According to r²SCAN, a (110) slab of orthorhombic Li2C2 (space group Cmce, no. 64) has a surface energy γ of 0.53 J/m2.

According to r²SCAN, a (111) slab of cubic Co7NiSi16 (space group Fm-3m, no. 225) (ISPIN = 1) has a surface energy γ of 1.66 J/m2.

According to r²SCAN, the (100) surface of Ba2MoO3F4 (space group Cc) has a surface energy γ of 0.53 J/m2.

According to r²SCAN, the (10-13) surface of Al3TaW3N8 (space group P63/mmc) (remark: may be polar) has a surface energy γ of 2.65 J/m2.